First-principles data

## PdLa<sub>6</sub>Te<sub>2</sub> (No. 189)
r2SCAN+rVV10 results
ω<sub>p</sub>: 1.69 eV
v<sub>F</sub>,rms: 2.03 ×10⁵ m/s
λ × ρ<sub>0</sub>: 39.5 ×10⁻¹⁶ Ω m²
minimum plasma energy ħω_p: 1.12 eV
ω<sub>p</sub>,max: 2.46 eV
resistivity scaling figure of merit ρλ for the best axis: 21.6 ×10⁻¹⁶ Ω m²

## VPbSbO<sub>6</sub> (No. 149)
r2SCAN shifted to the HSE06 gap results
refractive index for 589 nm light polarised normal to the c axis: 2.65
index of refraction along c at a wavelength of 589 nm: 2.77

## C<sub>32</sub>H<sub>24</sub>N<sub>2</sub>O<sub>2</sub> (No. 5)
r2SCAN+rVV10 shifted to the HSE06 gap results
n (E ∥ b, λ = 589 nm): 1.89
n (λ = 589 nm, E at 5° to a): 1.90
589 nm index of refraction with vibration direction nearly normal to (001): 2.11

## CaMg10Ag2 (Fmmm)
DFT-r2SCAN results
interband ε<sub>2</sub> at 3 eV: 4.7
interband ε<sub>2</sub> at 5 eV: 1.5